With r2SCAN+rVV10, we obtain for SiH3 adsorbed on bare Si(100), with buckled dimers (p(2×2)) (coverage 0.85 per nm², intact) (remark: at best metastable, as a reacted form is lower in r2SCAN+rVV10) a deformation energy of the surface of 0.39 eV, an adsorbate deformation energy of 0.01 eV, an interaction energy between the distorted adsorbate and distorted surface of -3.19 eV, a non-local van der Waals contribution to the adsorption energy of -0.13 eV, a zero-point energy change upon adsorption (ΔZPE) of 0.10 eV and a highest adsorbate harmonic frequency of 2218 cm-1.

With r2SCAN+rVV10, we obtain for AlMe2(OiPr) adsorbed on α-cristobalite SiO2(101) with 4.9 single silanols per nm² (coverage 0.61 per nm², intact) a deformation energy of the surface of 0.44 eV, an adsorbate deformation energy of 0.53 eV, an interaction energy between the distorted adsorbate and distorted surface of -2.64 eV and a non-local van der Waals contribution to the adsorption energy of -0.35 eV.

With r2SCAN+rVV10, we obtain for Cl2 bound to hydroxylated monoclinic HfO2(-111), areal OH densities: terminal 2.3/nm², bridging 2.3/nm² (coverage 0.76 × 10¹⁴ cm⁻², molecular state) a deformation energy of the surface of 0.15 eV, an adsorbate deformation energy of 0.08 eV, an interaction energy between the distorted adsorbate and distorted surface of -0.99 eV, a non-local van der Waals contribution to the adsorption energy of -0.23 eV, a zero-point energy change upon adsorption (ΔZPE) of 0.03 eV and a highest adsorbate harmonic frequency of 407 cm-1.

Calculations on bis(N,N'-diisopropylacetamidinato)iron adsorbed on hydroxylated α-Al2O3(0001), with 15.3 bridging OH per nm² (coverage 0.73 × 10¹⁴ cm⁻², molecular state) with r2SCAN+rVV10 yield a deformation energy of the surface of 0.03 eV, an adsorbate deformation energy of 0.09 eV, an interaction energy between the distorted adsorbate and distorted surface of -1.33 eV and a non-local van der Waals contribution to the adsorption energy of -0.88 eV.